Simulation summary

Ga-Zn-O in the amorphous phase (Ga:Zn at. ratio 5:1), Ga atom (bonded to 5 O; 3.57 Å from the defect) at interstitial H (charge -1; as H on metal; nearest metals Ga at 1.5 Å, Zn at 2.1 Å, Ga at 2.5 Å, Ga at 2.8 Å and Ga at 2.9 Å)
functional: r2SCAN
remark: such values missed their lab check; a learned potential made the glass; usually not the lowest form at this charge
gallium-71 quadrupolar coupling C_Q: -17.5 MHz
EFG tensor asymmetry: 0.29

Ia-3 In2O3 with 9.5×10²⁰ Mn atoms/cm³ occupying 3.12% of the In positions, r2SCAN cell dimensions of the dopant-free crystal, periodic neutral dopants on 6-coordinate sites with O ligands, local point group 2, spin-orbit effects excluded
functional: HSE06 on r²SCAN geometries
remark: not checked against measurements; another form is close in energy, and other methods may prefer it; one dopant per cell can't show mixed charge states
number of itinerant carriers in the host bands per dopant: 0.00

amorphous indium gallium zinc oxide with an atomic ratio of In:Ga:Zn = 1:2:1, Ga atom (bonded to 4 O at 1.82 to 1.92 Å), quenched, defect-free, sample ID 5
functional: HSE06 on r²SCAN geometries
remark: such values missed their lab check; a learned potential made the glass
gallium-71 quadrupolar coupling C_Q: 23.2 MHz

In-Zn-O in the amorphous phase (In:Zn at. ratio 2:1), Zn atom (bonded to 4 O at 1.97 to 2.09 Å), quenched, defect-free, sample ID 3
functional: HSE06 on r²SCAN geometries
remark: such values missed their lab check; a learned potential made the glass; the sign means little, as η is near 1
⁶⁷Zn C_Q: -22.2 MHz

bare Rh(111) slab, surface Rh atom (bonded to 9 Rh, and to Cl of the adsorbate; level with the adsorbate-free surface's top heavy atom; one of 5 alike) beside the adsorbed product of the step MoOCl4 → MoOCl3* + Cl*, coverage 1.01 × 10¹⁴ cm⁻²
functional: r²SCAN on r²SCAN+rVV10 geometries
remark: the product may have lower forms
initial-state Bader charge of Rh (no core hole): 0.09 e
Bader charge of Rh with the core hole (hole charge included): -0.04 e
max–min spread in initial-state Rh 3d5/2 chemical shifts among like atoms: 0.11 eV

missing oxygen atom in amorphous In-Zn oxide with an In-to-Zn atomic ratio of 1:3, sample-averaged
functional: r²SCAN + transition-state theory
remark: a learned potential made the glass; not checked against measurements
log₁₀ D_q (cm² s⁻¹), q = +2, at 100 °C: -18.9
log₁₀ D_q (cm² s⁻¹), q = +2, at 200 °C: -15.1
log₁₀ D_q (cm² s⁻¹), q = +2, at 300 °C: -12.7
log₁₀ D_q (cm² s⁻¹), q = +2, at 400 °C: -11.1

OH-covered a-InGaZnO4 with 6.9 OH nm⁻², reaction O-H* + O-Ta(NtBu)(NEt2)2* → (O)2Ta(NtBu)(NEt2)* + HNEt2 (later ligand exchange; following O-H* + Ta(NtBu)(NEt2)3 → O-Ta(NtBu)(NEt2)2* + HNEt2; the grafted Ta is bonded to two O of the surface), cell cross-section 1.16 nm² parallel to the surface
functional: r²SCAN+rVV10
remark: one patch of a glass that a learned potential made
Bader net atomic charge on the reacting O atom, transition state: -1.26 e
Bader net atomic charge on the reacting Ga atom, transition state: 1.90 e
Bader net atomic charge on the reacting H atom, transition state: 0.56 e
Bader net atomic charge on the reacting Ta atom, transition state: 2.60 e
Bader net atomic charge on the reacting N atom, transition state: -1.21 e

S substitution for Si at the (114)[1-10] symmetric tilt GB in C11b-type MoSi2, solute concentration at the boundary of 1 atom/0.81 nm²
functional: r2SCAN
remark: not checked against measurements; the fracture surfaces are metastable; the host has moments that may be an artifact
segregation energy at the free surface for the solute in its preferred site on either fracture surface, zero at a substitutional site in bulk MoSi2 (negative = segregates): -3.17 eV

gas-phase protolysis InCp + CH3C(O)OH → In(CH3C(O)O) + CpH
functional: transition-state theory with Eckart tunneling on CCSD(T)//ωB97X-D3(BJ)
remark: the same calculation in ωB97M-V missed its lab check on rates; its basis overbinds saddles with such heavy atoms, so the barrier is probably too low
log10(k_∞/cm³ molecule⁻¹ s⁻¹) at 100 °C: -21.6
log10(k_∞/cm³ molecule⁻¹ s⁻¹) at 200 °C: -20.1
log10(k_∞/cm³ molecule⁻¹ s⁻¹) at 300 °C: -19.1
log10(k_∞/cm³ molecule⁻¹ s⁻¹) at 400 °C: -18.4

freestanding (100)-oriented tetragonal Hf0.5Zr0.5O2 (P42/nmc) thin film with a thickness of 8 cation layers, alternating Hf/Zr planes, coverage of 1 O_ads (peroxo) per 37 Å² per side, indexed to a 3.6 × 3.6 × 5.2 Å cell
functional: HSE06 on r²SCAN+rVV10 geometries
remark: not checked against measurements
energy of the parent bulk crystal relative to the bulk monoclinic (P21/c) phase: 124.3 meV per cation

ZrCl4 adsorbed on zinc-blende ZnS(110), with one H2S for each top Zn, a third of them split into SH and H, coverage 0.82 per nm², reacted: its Zr on 2 S, 1 of its Cl on 1 Zn, H2S came loose from the slab, and in the surface 1 S-Zn and 1 S-H bonds opened and 1 S-H bond formed
functional: HSE06-D3//r²SCAN+rVV10
remark: not checked against measurements; other products may be lower
reactive adsorption energy E_ads vs. gas-phase adsorbate (more negative = stronger binding): -1.45 eV

C2H6 adsorbed on fluorinated bixbyite Y2O3(111) with 3.1 bridging F per nm², intact molecule, surface coverage 0.52 nm^-2
functional: r²SCAN+rVV10
adsorbate charge state from Bader charge analysis (net charge, electron gain negative): -0.02 e
vacuum level shift upon adsorption: -0.14 eV

Ga3AlP4 [P-43m, cubic], point defect Zr_Al, alloy with an ordered atomic arrangement
functional: r²SCAN with HSE06 band edges
remark: less sure for a partly filled d or f shell; this method missed its lab check
donor level (0/1+) above E_v: 1.46 eV
donor level (0/1+) below E_c: 0.83 eV
acceptor level (1-/0) above E_v: 2.04 eV
acceptor level (1-/0) below E_c: 0.25 eV

aqueous cleavage of the Si-O bond of Si(OH)2-O in the ring Si(OH)2O(SiH2O)4 (a cluster model of SiO2) by H2F3⁻, associative pathway, 3 additional explicit waters, etchant concentration 1 mol/L
functional: ωB97M-V/SMD//B3LYP-D4
remark: this method missed its lab check; the change with temperature is unreliable
largest free energy barrier at 80 °C measured from the reactants or any preceding minimum: 48.6 kJ/mol
base-10 logarithm of the per-bond Eyring rate in s⁻¹ at 80 °C and an etchant concentration of 1 mol L⁻¹: 5.7

an O vacancy with added H near the interface of SiO2 on the polar faces of 4H-SiC, 0.7 Å into the amorphous SiO2 from interface 2, the C face, (000-1), of 4H-SiC against SiO2
functional: HSE06
remark: one site in one model
total spin magnetisation in charge state +1: 0.00 Bohr magnetons
shortest bond distance from the H atom, to a neighbouring C, charge state +1: 1.100 angstrom
intrinsic atomic orbital charge, H atom, q = +1: 0.17 e

ring-opening reaction of cyclo[CCCHCCH(O)CH]* to adsorbed CHCCCHCCHO over Ir(100)
functional: rev-vdW-DF2
remark: this method missed its lab check
energy barrier for the surface reaction from the adsorbed initial state: 0.67 eV

layered hexagonal (held flat) ZnO with Ga on 8.33% of the cation sites and compensating vacancies on 4.17% of the cation sites, stress-free, one quasi-random Zn42Ga4O48 cell
functional: r²SCAN+rVV10
remark: the same calculation in HSE06 missed its lab check
computed energy band gap (counting any defect levels): 1.4 eV

second intermediate of Si–Si bond scission in Si(SiH3)3–SiH3 (Si cluster model) by aqueous NH2O⁻, 3 further explicit waters, etchant at 1 mol/L, associative path; at this point: with the bond broken and a new group on the center
functional: ωB97M-V/SMD//B3LYP-D4
WBI(Si–Si_leaving): 0.04
IAO partial charge of the central Si: 0.45 e
q_IAO(leaving Si): -0.24 e
Wiberg index of the Si–O bond just formed: 0.65

amorphous indium gallium zinc oxide with an atomic ratio of In:Ga:Zn = 1:1:2, H atom (neighbours Ga at 1.64 Å (which has 4 O), In at 2.21 Å (4 O); nearest O at 2.40 and 2.51 Å) at interstitial H (charge -1; as H on metal; nearest metals Ga at 1.6 Å, In at 2.2 Å, Zn at 2.6 Å, Zn at 2.7 Å and Ga at 3.6 Å)
functional: HSE06 on r²SCAN geometries
remark: such values missed their lab check, which had only other elements; a learned potential made the glass; usually not the lowest form at this charge; includes a lasting rearrangement of the glass
²H QCC (C_Q): 0.052 MHz
EFG tensor asymmetry: 0.37

reaction MoO2(acac)2* + O* → MoO2(CH3C(O)CHC(CH2)O)(acac)* + OH* on Mo(111), acac: acetylacetonate
functional: harmonic transition-state theory on optB88-vdW//rev-vdW-DF2
remark: the same calculation in rev-vdW-DF2 missed its lab check on barriers
log10 of the forward rate constant in s⁻¹ at 200 °C, per site at unit coverages: 4.9
log10 of the forward rate constant in s⁻¹ at 300 °C, per site at unit coverages: 6.3
log10 of the forward rate constant in s⁻¹ at 400 °C, per site at unit coverages: 7.2
log10 of the reverse reaction rate per site in s⁻¹ at unit coverages and 300 °C: 2.5

Ta2AlC [P63/mmc, hexagonal], point defect Ag_C
functional: r2SCAN
μ(Ag): 0 Bohr magnetons
relaxation volume: 20.3 Å3
shortest Ag-Ta interatomic distance: 2.46 angstrom
shortest Ag-C interatomic distance: 3.09 angstrom

interstitial H near the amorphous SiO2/β-Ga2O3(010) interface, d = 1.6 Å from interface 2 into a-SiO2, bonding: 1 O (q = +1), 1 Ga (q = -1)
functional: r2SCAN
remark: one site in one model; one charge is only metastable; the H stays a proton, with its electrons on the stack's own atoms; the same calculation in HSE06 missed its lab check
E(+1/0) − E_V(β-Ga2O3): 3.42 eV

bare rutile-type TiO2(110), band of the symmetric Mo-O stretch of O bonded to Mo and two Ti (mixed with the Mo-O stretch of O bonded to Mo and Ti; one mode per cell) at the reacting site after the step MoO2Cl2 → MoO2Cl* + Cl*, cell covering 1.1 square nanometres
functional: rev-vdW-DF2
remark: not checked against measurements; the product may have lower forms; less sure, as it couples to atoms that were held
IR intensity per cell with the field normal to the surface: 31 km/mol

amorphous Al2O3 between Pt(111) electrodes, O atom (bonded to 5 Al at 1.97 to 2.13 Å; 4.7 Å into the amorphous Al2O3 from the electrode's outer plane) in a stack
functional: r²SCAN ΔSCF
remark: atoms' shifts narrowly missed their lab check; one small model of the interface; the shift's zero is unsure by a few tenths of an eV
O 1s BE shift (reference: mean peak position in amorphous Al2O3, 3–5.5 Å from the metal): 0.27 eV

tungsten disilicide [I4/mmm, tetragonal], P trapped at a vacancy of Si
functional: RPBE on rescaled r²SCAN geometries
remark: not checked against measurements
log₁₀ c_v for 50% P trapping at 100 °C (c_v in vacancies per host atom): -101.5
log₁₀ c_v for 50% P trapping at 400 °C (c_v in vacancies per host atom): -56.2
log₁₀ c_v for 50% P trapping at 800 °C (c_v in vacancies per host atom): -35.3

Mg-substituted Pbca ZrO2 (antipolar orthorhombic), Mg/(all cations) = 6.25%, compensating O vacancy site fraction = 3.12%, film constrained in plane to the (001) net of the polar phase, biaxially strained by -2%, own lowest-energy orientation, alloy modeled by one Zr30Mg2O62 SQS
functional: PBEsol
remark: not checked against measurements
shortest edge length of the pseudo-cubic unit cell: 4.955 angstrom
intermediate pseudo-cubic cell parameter: 5.123 angstrom
longest pseudocubic axis: 5.229 angstrom

clean germanium (100) surface with buckled Ge-Ge dimers and p(2×2) periodicity, etch step (*Ge)2(*GeI)GeI → the surface without it + GeI2(g) (GeI2 leaving, with its neighbour's I; once the site has reacted with 1 I2), simulation cell with a 1.28 nm² cross-section parallel to the surface
functional: HSE06-D3(BJ)//r²SCAN+rVV10
remark: r2SCAN+rVV10 missed its lab check on barriers; for the first to leave a perfect terrace; its electronic state is in doubt; the products lie above the transition state; the saddle covers only part of the step
E_a,overall (largest rise from any state to a later one, incl. desorption): 4.66 eV

SiO2 on Si3N4, added Al atom (bonded to 3 N at 1.85 to 1.91 Å; 2.1 Å into the amorphous Si3N4 from the interface) at a Si dangling bond (backed by three N) with Al in place of the Si (charge -3; spin moment 1 μB; 2.1 Å into the amorphous Si3N4 from the interface) in a stack
functional: HSE06
remark: one small model of the interface
ground-state IAO charge of Al: 0.68 e

amorphous In-Ga-Zn oxide (In:Ga:Zn = 1:3:6), O atom (bonded to 1 Ga and 3 Zn; 3.27 Å from the defect) at an O vacancy (charge 0; the missing O was bonded to 1 Ga and 2 Zn; nearest metals Zn at 1.3 Å, Ga at 1.6 Å, Ga at 2.8 Å, Zn at 2.9 Å and Zn at 3.4 Å)
functional: HSE06 on r²SCAN geometries
remark: such values missed their lab check; a learned potential made the glass
nuclear quadrupole coupling constant C_Q of ¹⁷O: 4.85 MHz

Ta–O bond cleavage in TaO(OH)2-OTaO(OH)2 (Ta2O5 cluster model) by HF2⁻ and NH4⁺ in aqueous solution, pathway with the new ligand coordinating to the metal first, 3 additional explicit waters, preformed etchant complex at 1 mol/L
functional: PBE0-D3(BJ)/SMD//B3LYP-D4
remark: this method missed its lab check; the vibrations don't confirm a saddle; includes the metal's uptake of water; the metal may hold too few waters; forms with a further bridge, which can be much lower, were left out
Gibbs energy at 25 °C of the second transition state, where the tantalum–fluorine bond forms, referenced to infinitely separated reactants: -84.2 kJ/mol

protonolysis reaction SiH2I2(g) + (CH3)2NNH2(g) → SiH2INHN(CH3)2(g) + HI(g)
functional: r²SCAN-D4//ωB97X-D3(BJ)
ΔH_r(T = 298 K): 9.5 kJ/mol

Ge4SeS3 [P-1, triclinic], point defect Ni_Ge, ordered alloy phase, 2i site with 3 S in the first coordination shell, ⟨d⟩ = 2.44 Å, atoms exchanged with pure-element reservoirs
functional: r²SCAN+rVV10 with HSE06 band edges
remark: not checked against measurements
defect formation energy E^f for a mid-gap Fermi level: 0.30 eV
thermodynamically stable charge state at E_F = E_VBM + E_g/2: -1 e